Simulation summary

## bare CoSi2(111), ending in a Si-Co-Si trilayer, C atom (bonded to 3 H and N; one of 4 alike) of intact adsorbed SiMe2(NMe2)2, coverage 0.91 per nm²
r2SCAN ΔSCF on r2SCAN+rVV10 geometries results
remark: not checked against measurements
initial-state part of the C 1s shift (relative to C bonded to 3 H and N in gaseous SiMe2(NMe2)2, after adding the adsorbate-free surface's work function): 2.31 eV